DFT results

At the r²SCAN+U+rVV10 level, Cl8 Mn1 Pb2 Tl1 in No. 10 shows a nearest neighbours (Mn–Cl) of 2.55 Å, a nearest neighbours (Tl–Cl) of 2.79 Å and a nearest neighbours (Pb–Cl) of 2.85 Å.
At the r²SCAN+rVV10 level, CmH2Br in No. 166 shows a nearest neighbours (Cm–H) of 2.23 Å and a nearest neighbours (Cm–Br) of 2.96 Å.
According to r2SCAN, K3VMo3O13·2H2O in C2/m has a nearest neighbours (O–H) of 0.97 Å, a nearest neighbours (V–O) of 1.62 Å, a nearest neighbours (Mo–O) of 1.71 Å and a nearest neighbours (K–O) of 2.61 Å.
At the r²SCAN+U level, Br6 Fr3 U1 in No. 14 shows a nearest neighbours (U–Br) of 2.92 Å and a nearest neighbours (Fr–Br) of 3.61 Å.
According to r2SCAN, Ba2YNbO6 in Pn-3 has a nearest neighbours (Nb–O) of 2.00 Å, a nearest neighbours (Y–O) of 2.24 Å and a nearest neighbours (Ba–O) of 2.95 Å.
At the r²SCAN+U level, Cl6 Cr1 Cu1 Na1 in No. 5 shows a nearest neighbours (Cr–Cl) of 2.31 Å, a nearest neighbours (Cu–Cl) of 2.33 Å and a nearest neighbours (Na–Cl) of 2.76 Å.
At the r2SCAN level, O6 Pu1 Ra2 Y1 in No. 225 shows a nearest neighbours (Pu–O) of 2.14 Å, a nearest neighbours (Y–O) of 2.25 Å and a nearest neighbours (Ra–O) of 3.10 Å.
At the r2SCAN level, Y5CSe4 in I4/m shows a nearest neighbours (Y–C) of 2.47 Å and a nearest neighbours (Y–Se) of 2.85 Å.
At the r²SCAN+U level, Am1 Ca1 Mn1 O6 Ti1 in No. 7 shows a nearest neighbours (Mn–O) of 1.89 Å, a nearest neighbours (Ti–O) of 1.92 Å, a nearest neighbours (Am–O) of 2.31 Å and a nearest neighbours (Ca–O) of 2.34 Å.
At the r²SCAN+rVV10 level, Cu1 La4 Te3 in No. 65 shows a nearest neighbours (La–Cu) of 3.05 Å and a nearest neighbours (La–Te) of 3.19 Å.
According to r2SCAN, MnAgAu4 in P4/mmm has a nearest neighbours (Mn–Au) of 2.80 Å and a nearest neighbours (Ag–Au) of 2.85 Å.
According to r²SCAN+rVV10, Ba2 Cd2 O2 S1 Se1 in No. 156 has a nearest neighbours (Cd–O) of 2.12 Å, a nearest neighbours (Ba–O) of 2.55 Å, a nearest neighbours (Cd–S) of 2.60 Å and a nearest neighbours (Cd–Se) of 2.66 Å.
According to r2SCAN, Gd2Ir3Al9 in Cmcm has a nearest neighbours (Ir–Al) of 2.55 Å and a nearest neighbours (Gd–Al) of 3.05 Å.
According to r2SCAN, La2 Mg1 Y3 in No. 2 has a nearest neighbours (Y–Mg) of 3.21 Å and a nearest neighbours (La–Mg) of 3.24 Å.
At the r2SCAN level, Gd1 O2 Se1 Tb1 in No. 156 shows a nearest neighbours (Tb–O) of 2.28 Å, a nearest neighbours (Gd–O) of 2.31 Å and a nearest neighbours (Tb–Se) of 2.98 Å.
According to r2SCAN, Fe1 V1 Zr1 in No. 74 has a nearest neighbours (V–Fe) of 2.55 Å and a nearest neighbours (Zr–Fe) of 2.95 Å.